MoSi2 (molybdenum disilicide) (P6222), C40-type structure, fully relaxed shear deformation in the (0001)[-12-10] system by DFT (r2SCAN) (remark: treated as a metal, though r2SCAN gives it a small gap) → distance between the Mo-Si neighbours that the load stretches most (at 22.8% shear strain) 2.756 Å, distance between the Mo-Si neighbours that the load stretches most (at 24.5% shear strain) 2.648 Å